anatase TiO2 with 1 Zn for Ti and 1 O vacancy in 16 formula units, lowest arrangement found, stress-free, space group Pm, the ideal anatase cell's axes a ≤ b by r2SCAN+rVV10 (remark: this method missed its lab check; the cell is polar, so this may be a frozen ferroelectric's response) → wavenumber of the soft transverse optical phonon polarised along a 145 cm⁻¹, soft phonon frequency for polarization along b 137 cm⁻¹, soft phonon frequency for polarization along c 325 cm⁻¹, relative contribution of the soft mode to the lattice dielectric constant along a 0.13, soft-mode fraction of the ionic dielectric tensor component ε_ion,bb 0.19, ratio of the soft-mode dielectric strength to the ionic permittivity along c 0.54
perovskite phase of LaScO3, (001) epilayer with +1% biaxial strain, sp. gr. P21/m, pseudocubic a ≤ b by r2SCAN+rVV10 (remark: this method missed its lab check; r2SCAN+rVV10 missed a lab check of how strain shifts anatase's soft mode) → wavenumber of the soft transverse optical phonon polarised along a 156 cm⁻¹, soft phonon frequency for polarization along b 135 cm⁻¹, soft phonon frequency for polarization along c 156 cm⁻¹, relative contribution of the soft mode to the lattice dielectric constant along a 0.36, soft-mode fraction of the ionic dielectric tensor component ε_ion,bb 0.59, ratio of the soft-mode dielectric strength to the ionic permittivity along c 0.24
rutile TiO2, (001) film strained 50% of the way to the lattice of MoO2, space group I-4, the ideal rutile cell's axes a ≤ b by DFT-LDA (remark: the same calculation in r2SCAN+rVV10 missed its lab check; r2SCAN+rVV10 missed a lab check of how strain shifts anatase's soft mode; undoped rutile TiO2 comes out much too soft) → wavenumber of the soft transverse optical phonon polarised along a 116 cm⁻¹, soft phonon frequency for polarization along b 116 cm⁻¹, soft phonon frequency for polarization along c 130 cm⁻¹, relative contribution of the soft mode to the lattice dielectric constant along a 0.42, soft-mode fraction of the ionic dielectric tensor component ε_ion,bb 0.42, ratio of the soft-mode dielectric strength to the ionic permittivity along c 0.95
perovskite CaZrO3, (001) film at 0% biaxial strain, space group Pnma, pseudocubic axes a ≤ b by DFT-LDA (remark: the same calculation in r2SCAN+rVV10 missed its lab check; r2SCAN+rVV10 missed a lab check of how strain shifts anatase's soft mode) → wavenumber of the soft transverse optical phonon polarised along a 179 cm⁻¹, soft phonon frequency for polarization along b 88 cm⁻¹, soft phonon frequency for polarization along c 179 cm⁻¹, relative contribution of the soft mode to the lattice dielectric constant along a 0.15, soft-mode fraction of the ionic dielectric tensor component ε_ion,bb 0.66, ratio of the soft-mode dielectric strength to the ionic permittivity along c 0.17
perovskite phase of PrAlO3, fully optimized at 0 GPa, space group R-3c, pseudocubic axes chosen so that a ≤ b ≤ c by DFT-LDA (remark: the same calculation in r2SCAN+rVV10 missed its lab check) → wavenumber of the soft transverse optical phonon polarised along a 165 cm⁻¹, soft phonon frequency for polarization along b 165 cm⁻¹, soft phonon frequency for polarization along c 165 cm⁻¹, relative contribution of the soft mode to the lattice dielectric constant along a 0.36, soft-mode fraction of the ionic dielectric tensor component ε_ion,bb 0.36, ratio of the soft-mode dielectric strength to the ionic permittivity along c 0.36
Be/W co-substituted anatase TiO2 with 1 Be and 1 W on the Ti sublattice per 8 f.u., stress-free P1 structure, lowest-energy arrangement identified, parent anatase axes, a ≤ b by DFT (PBEsol) (remark: the same calculation in r2SCAN+rVV10 missed its lab check; the cell is polar, so this may be a frozen ferroelectric's response) → wavenumber of the soft transverse optical phonon polarised along a 214 cm⁻¹, soft phonon frequency for polarization along b 221 cm⁻¹, soft phonon frequency for polarization along c 333 cm⁻¹, relative contribution of the soft mode to the lattice dielectric constant along a 0.14, soft-mode fraction of the ionic dielectric tensor component ε_ion,bb 0.14, ratio of the soft-mode dielectric strength to the ionic permittivity along c 0.27
Sn-doped BaTiO3 perovskite (6 Sn replacing Ti per 8 f.u.), one stress-free SQS supercell, P4mm symmetry, a_pc ≤ b_pc ≤ c_pc by r2SCAN+rVV10 (remark: this method missed its lab check) → wavenumber of the soft transverse optical phonon polarised along a 224 cm⁻¹, soft phonon frequency for polarization along b 224 cm⁻¹, soft phonon frequency for polarization along c 135 cm⁻¹, relative contribution of the soft mode to the lattice dielectric constant along a 0.40, soft-mode fraction of the ionic dielectric tensor component ε_ion,bb 0.40, ratio of the soft-mode dielectric strength to the ionic permittivity along c 0.13
Ruddlesden-Popper phase Ba3Ti2O7, (001) film at +2% biaxial strain, space group Fmm2, the ideal Ruddlesden-Popper cell's axes a ≤ b by DFT (PBEsol) (remark: the same calculation in r2SCAN+rVV10 missed its lab check; the cell is polar, so this may be a frozen ferroelectric's response; r2SCAN+rVV10 missed a lab check of how strain shifts anatase's soft mode) → wavenumber of the soft transverse optical phonon polarised along a 141 cm⁻¹, soft phonon frequency for polarization along b 141 cm⁻¹, soft phonon frequency for polarization along c 175 cm⁻¹, relative contribution of the soft mode to the lattice dielectric constant along a 0.32, soft-mode fraction of the ionic dielectric tensor component ε_ion,bb 0.32, ratio of the soft-mode dielectric strength to the ionic permittivity along c 0.35
perovskite SrHfO3 with 1 Mg and 2 Nb both substituting for Hf per 8 formula units, stress-free P-1 structure, most stable ordering found, pseudocubic frame with a ≤ b ≤ c by DFT-LDA (remark: the same calculation in r2SCAN+rVV10 missed its lab check) → wavenumber of the soft transverse optical phonon polarised along a 81 cm⁻¹, soft phonon frequency for polarization along b 185 cm⁻¹, soft phonon frequency for polarization along c 161 cm⁻¹, relative contribution of the soft mode to the lattice dielectric constant along a 0.12, soft-mode fraction of the ionic dielectric tensor component ε_ion,bb 0.16, ratio of the soft-mode dielectric strength to the ionic permittivity along c 0.23
perovskite BaZrO3, (001) film at -2% biaxial strain, space group I4/mcm, pseudocubic axes a ≤ b by DFT (PBEsol) (remark: the same calculation in r2SCAN+rVV10 missed its lab check; r2SCAN+rVV10 missed a lab check of how strain shifts anatase's soft mode) → wavenumber of the soft transverse optical phonon polarised along a 128 cm⁻¹, soft phonon frequency for polarization along b 128 cm⁻¹, soft phonon frequency for polarization along c 135 cm⁻¹, relative contribution of the soft mode to the lattice dielectric constant along a 0.36, soft-mode fraction of the ionic dielectric tensor component ε_ion,bb 0.36, ratio of the soft-mode dielectric strength to the ionic permittivity along c 0.59
perovskite BaTiO3 with 1 N for O and 1 F for O in 8 formula units, lowest arrangement found, stress-free, space group Cm, pseudocubic axes a ≤ b ≤ c by DFT-LDA (remark: the same calculation in r2SCAN+rVV10 missed its lab check; the cell is polar, so this may be a frozen ferroelectric's response) → wavenumber of the soft transverse optical phonon polarised along a 52 cm⁻¹, soft phonon frequency for polarization along b 52 cm⁻¹, soft phonon frequency for polarization along c 167 cm⁻¹, relative contribution of the soft mode to the lattice dielectric constant along a 0.49, soft-mode fraction of the ionic dielectric tensor component ε_ion,bb 0.49, ratio of the soft-mode dielectric strength to the ionic permittivity along c 0.31
Ba-doped SrTiO3 perovskite (1 Ba replacing Sr per 4 f.u.), (001) film clamped to the lattice of SrRuO3, space group Pm, pseudocubic axes a ≤ b by r2SCAN+rVV10 (remark: this method missed its lab check; for one orientation of the dopants; the cell is polar, so this may be a frozen ferroelectric's response; r2SCAN+rVV10 missed a lab check of how strain shifts anatase's soft mode; omits the quantum motion that keeps real SrTiO3 non-polar) → wavenumber of the soft transverse optical phonon polarised along a 42 cm⁻¹, soft phonon frequency for polarization along b 42 cm⁻¹, soft phonon frequency for polarization along c 50 cm⁻¹, relative contribution of the soft mode to the lattice dielectric constant along a 0.57, soft-mode fraction of the ionic dielectric tensor component ε_ion,bb 0.57, ratio of the soft-mode dielectric strength to the ionic permittivity along c 0.15
rutile TiO2 with 4 Sn for Ti in 8 formula units, one quasi-random cell, stress-free, space group Cm, the ideal rutile cell's axes a ≤ b by DFT-LDA (remark: the same calculation in r2SCAN+rVV10 missed its lab check; the cell is polar, so this may be a frozen ferroelectric's response; undoped rutile TiO2 comes out much too soft) → wavenumber of the soft transverse optical phonon polarised along a 81 cm⁻¹, soft phonon frequency for polarization along b 81 cm⁻¹, soft phonon frequency for polarization along c 132 cm⁻¹, relative contribution of the soft mode to the lattice dielectric constant along a 0.20, soft-mode fraction of the ionic dielectric tensor component ε_ion,bb 0.20, ratio of the soft-mode dielectric strength to the ionic permittivity along c 0.29
rutile TiO2 with 4 Al for Ti and 2 O vacancies in 16 formula units, lowest arrangement found, stress-free, space group C2/m, the ideal rutile cell's axes a ≤ b by DFT (PBEsol) (remark: the same calculation in r2SCAN+rVV10 missed its lab check; undoped rutile TiO2 comes out much too soft) → wavenumber of the soft transverse optical phonon polarised along a 268 cm⁻¹, soft phonon frequency for polarization along b 211 cm⁻¹, soft phonon frequency for polarization along c 165 cm⁻¹, relative contribution of the soft mode to the lattice dielectric constant along a 0.18, soft-mode fraction of the ionic dielectric tensor component ε_ion,bb 0.11, ratio of the soft-mode dielectric strength to the ionic permittivity along c 0.24
(K, Ta) co-doped Ruddlesden-Popper Sr2TiO4 (2 K on Sr sites and 2 Ta on Ti sites per 4 formula units), lowest arrangement found, stress-free, space group P4mm, the ideal Ruddlesden-Popper cell's axes a ≤ b by DFT-LDA (remark: the same calculation in r2SCAN+rVV10 missed its lab check; functionals disagree on whether it's polar; the cell is polar, so this may be a frozen ferroelectric's response; its symmetry isn't settled) → wavenumber of the soft transverse optical phonon polarised along a 39 cm⁻¹, soft phonon frequency for polarization along b 39 cm⁻¹, soft phonon frequency for polarization along c 124 cm⁻¹, relative contribution of the soft mode to the lattice dielectric constant along a 0.79, soft-mode fraction of the ionic dielectric tensor component ε_ion,bb 0.79, ratio of the soft-mode dielectric strength to the ionic permittivity along c 0.16
anatase TiO2 supercell of 16 formula units containing 1 substitutional Be (Ti site) and 1 interstitial Be, stress-free P1 structure, lowest-energy arrangement identified, parent anatase axes, a ≤ b by r2SCAN+rVV10 (remark: this method missed its lab check; the cell is polar, so this may be a frozen ferroelectric's response) → wavenumber of the soft transverse optical phonon polarised along a 256 cm⁻¹, soft phonon frequency for polarization along b 237 cm⁻¹, soft phonon frequency for polarization along c 338 cm⁻¹, relative contribution of the soft mode to the lattice dielectric constant along a 0.13, soft-mode fraction of the ionic dielectric tensor component ε_ion,bb 0.18, ratio of the soft-mode dielectric strength to the ionic permittivity along c 0.13